First-principles data

| crystal | symmetry | method | remark | result |
|---|---|---|---|---|
| Ce7Y2Pt2Pa2O24 | Cm | r2SCAN | - | net spin moment 0.0 μB/atom |
| HfTiFe2 | P4/mmm | PBEsol | - | calculated density 10.26 g/cc; formation energy ΔEcp relative to the most competing phases 44 meV atom⁻¹; D(EF) 0.33 per eV per atom |
| Li4Zn3S5 | I-4m2 | r2SCAN | - | mean atomic volume 17 Å³/atom |
| BeCN2 | P-1 | HSE06 | - | calculated smallest valence-to-conduction band separation at the same k-point 3.73 eV |
| In3AsSe3 | Pm | HSE06 | - | calculated E_gap 1.1 eV |
| (0001)-oriented HfHgB surface | P-3m1 | r2SCAN | on (0001), next to Hg | Ea(H2(g) dissociative adsorption, r2SCAN) 0.92 eV; transition-state (TS) energy for H2 splitting at the r2SCAN level 0.92 eV; dissociative chemisorption energy of H2 with fragments on neighbouring sites at the r²SCAN level 0.30 eV |
| Ba3Ru2O6(O2)3 | C2/m | r2SCAN | - | largest local moment 1.39 Bohr magnetons; magnetization 0.08 T; E(lowest non-FM order) − E(FM) -193.3 meV per magnetic atom |
| (120)-oriented HfNi5Pt5ZnAl8 surface | I-4 | RPBE | - | adsorption energy of atomic carbon at the GGA-RPBE level 3.08 eV |